Calculated properties

tetragonal AgCu₅ in P4/mmm, neutral antisite Cu on the Ag sublattice, periodic cell with 54 atoms | PBEsol | electronic density of states near the Fermi level (within about 0.4 eV): 0.295 states/eV per atom
YZrZn2 in Fm-3m, La substituting for Y, 1 in 8 | PBEsol | electronic density of states near the Fermi level (within about 0.4 eV): 0.886 states/eV per atom
monoclinic LiH₂N in C2/c, atomically thin sheet, 1-layer slab | HSE06+D3 | electron affinity χ: 1.09 eV
monoclinic Mg₂Zn₂Se₃Te in Cm, (010) facet, 8.3 Å thick film | r²SCAN+D3(BJ) | ionization potential: 6.08 eV
Ca2Zn3Al in Cm | MACE-MPA-0 (machine-learned potential) | lowest optical phonon frequency at Γ (imaginary shown as negative): 68.60 cm⁻¹
cubic VRh₃ in Pm3̄m, (111) facet, 4.3 Å thick film | HSE06 | electronic density of states near the Fermi level (within about 0.2 eV): 0.864 states/eV per atom
hexagonal CaMg₆Cu₆ in P6/mmm, neutral Cu vacancy, 39-atom supercell, elemental reference states | BEEF-vdW (remark: doubtful: it includes the strain energy of another functional's geometry) | formation energy: 0.89 eV
Zr4NiCu in P4/mcc | PBEsol | electronic density of states near the Fermi level (within about 0.4 eV): 1.158 states/eV per atom
orthorhombic UPO₄Cl in Cmcm, (001) facet, 3.5 Å thick film | HSE06 | computed Eg: 3.24 eV
tetragonal SrRh₂Ga₂ in I4/mmm, (100) facet, 8.6 Å thick film | SOGGA (remark: doubtful: it includes the strain energy of another functional's geometry) | γ_surf: 1.54 J/m^2
tetragonal Cs₂WSBr₅ in I4mm, substitutional P on the S site, sublattice concentration 1/4 | r2SCAN | lattice parameter along the a axis: 7.564 angstrom | lattice constant c: 10.86 angstrom | mean shortest interatomic distance from the doping site: 2.127 angstrom | volume change per atom: 0.332 %
Y2CoZn in P4/mmm, (110) surface, 4.8 Å film | BLYP (remark: doubtful: it includes the strain energy of another functional's geometry) | γ_surf: 0.91 J/m^2
tetragonal Pd₈Au in I4/mmm, (100) facet, 16.5 Å thick film | HSEsol (remark: doubtful: it includes the strain energy of another functional's geometry) | γ_surf: 1.80 J/m^2
orthorhombic Au₂GaSn₂ in Cmc2₁, (110) facet, 8.1 Å thick film | r2SCAN | electronic density of states near the Fermi level (within about 0.2 eV): 0.368 states/eV per atom
orthorhombic NiCuAl in Cmcm, (010) facet, 5.9 Å thick film | r2SCAN (remark: doubtful) | electronic density of states near the Fermi level (within about 0.2 eV): 0.467 states/eV per atom
orthorhombic CsCeCdSe₃ in Cmcm | B3LYP (remark: doubtful) | computed widest gap in the density of states around EF: 3.364 eV | computed energy of the lowest unoccupied state relative to the highest occupied state: 3.364 eV [lab value: band gap 2.4 eV (orthorhombic)]
ZrNb4VN6 in R3, neutral Nb-on-Zr antisite, 48-atom cell | HSE06 | electronic density of states near the Fermi level (within about 0.4 eV): 0.238 states/eV per atom
tetragonal Ga₂SnTe in I4̄2d | PBEsol | computed Eg: 0.00 eV
orthorhombic La₈Sb₂SeS₅ in Fmmm | N12 | electronic density of states near the Fermi level (within about 0.4 eV): 0.830 states/eV per atom
tetragonal AgSbHF₅ in I4mm | SevenNet-0 (machine-learned potential) | highest phonon frequency at q = 0 for the cell used in the calculation: 1739 cm⁻¹
monoclinic Ti₂Ta₂Co₄Al₅Ni₃ in Cm | r2SCAN (remark: doubtful: it includes the strain energy of another functional's geometry) | mixing enthalpy with respect to Pmm2 TiTaCo₂Al₄ and Pmm2 TiTaCo₂Ni₄: 105.3 meV atom⁻¹
tetragonal HfTiCu₃ in P4/nmm | LDA | computed Eg: 0.00 eV
tetragonal SrCa₂Al in P4mm, (110) facet, 5.4 Å thick film | PBEsol | computed Eg: 0.00 eV
tetragonal Zr₅AlPb₂ in I4/mcm, (101) facet, 7.4 Å thick film | HSE06 (remark: doubtful: it includes the strain energy of another functional's geometry) | γ_surf: 1.62 J/m^2